Formula  Space group  Theory  Result
B4 Mg2 Ru5  Pbam, #55  r2SCAN  plasma energy ħω_p 3.18 eV; RMS Fermi velocity 3.22 ×10⁵ m/s; ρ0λ product 17.5 ×10⁻¹⁶ Ω m²; plasma frequency along the direction where it is lowest 2.43 eV; highest plasma frequency ωp in any direction 3.89 eV; product of bulk resistivity and mean free path (ρ0λ) along the optimal axis 11.4 ×10⁻¹⁶ Ω m²
Li1 Pu1 Rh1 Ru1  F-43m, #216  r2SCAN  plasma energy ħω_p 3.09 eV; RMS Fermi velocity 2.59 ×10⁵ m/s; ρ0λ product 14.2 ×10⁻¹⁶ Ω m²; spin polarization P of the electric current 95 %
B2 La1 Ru3  P6/mmm, #191  r2SCAN  plasma energy ħω_p 4.52 eV; RMS Fermi velocity 4.13 ×10⁵ m/s; ρ0λ product 10.7 ×10⁻¹⁶ Ω m²; plasma frequency along the direction where it is lowest 4.18 eV; highest plasma frequency ωp in any direction 5.12 eV; product of bulk resistivity and mean free path (ρ0λ) along the optimal axis 8.87 ×10⁻¹⁶ Ω m²
Al1 N1 V1 Zr2  P4/mmm, #123  r2SCAN  plasma energy ħω_p 3.52 eV; RMS Fermi velocity 3.20 ×10⁵ m/s; ρ0λ product 13.1 ×10⁻¹⁶ Ω m²; plasma frequency along the direction where it is lowest 3.07 eV; highest plasma frequency ωp in any direction 4.27 eV; product of bulk resistivity and mean free path (ρ0λ) along the optimal axis 8.87 ×10⁻¹⁶ Ω m²